Calculated properties

Task: estimate the HSEsol result for the (11-20) surface plane of Bi2Na3K3 [P3m1] (8.4 Å thick film).
Answer: calculated E_gap 0.30 eV

Q: What does PET-OMat-S (machine-learned potential) give for niobium replacing scandium (site 3 of 3) in Cu4Sc3Y [P4/mmm] (1-in-12 replacement)?
A: The energy of substitution is 1.21 eV.

Q: What does r2SCAN give for a neutral N vacancy in Ti4TaN4 [I4/m] (36-atom cell, from the pure elements)?
A: The defect formation energy is 3.65 eV.

Q: What does MACE-MPA-0 (machine-learned potential) give for the (100) surface plane of Rh2CaGe2 [I4/mmm] (8.2 Å thick film)?
A: The surface energy σ is 1.28 J m⁻².

Task: estimate the HSE06 result for iron replacing copper in Al7Cu2Ca3 [C2/m] (1-in-6 replacement) (remark: doubtful).
Answer: energy of substitution 0.61 eV

Q: What does HSE06 give for the (100) surface of NaAg2AsO4 [I-42m] (7.4 Å film)?
A: The E_vac − E_CBM is 4.79 eV.

Q: What does PBEsol give for the (110) surface plane of PtFeTiLi [F-43m] (8.3 Å thick film)?
A: The DOS within ~0.2 eV of E_F is 0.912 states/eV per atom, the spin polarization ratio near the Fermi energy is -54.48 % and the largest local magnetic moment (spin contribution) is 2.505 μB.

Task: estimate the HISS result for the (010) surface plane of TlAg2AsS4 [I222] (13.6 Å thick film) (remark: doubtful: the cells may differ in a second way, such as a distortion that only some of them made, so their differences needn't come from the stated change).
Answer: E_vac − E_CBM 3.83 eV

Task: estimate the r2SCAN result for the (100) surface plane of BiZrY [I4/mmm] (8.5 Å thick film).
Answer: average nearest-neighbor distance ⟨d_NN⟩ 3.104 Å, slab thickness between the outermost nuclei 6.921 Å and shortest interatomic distance 3.006 Å

Task: estimate the WC result for indium replacing cadmium in cubic perovskite CdRbF3 (1-in-7 replacement) (remark: doubtful: it includes the strain energy of another functional's geometry).
Answer: energy of substitution 0.17 eV

Q: What does HSE06 give for the (100) surface plane of RhCa2F8 [C2/m] (9.0 Å thick film)?
A: The largest local magnetic moment (spin contribution) is 0.631 μB.

Q: What does WC give for Cd5BeS3Te3 [Cm]?
A: The formation energy per atom is -0.50 eV atom⁻¹.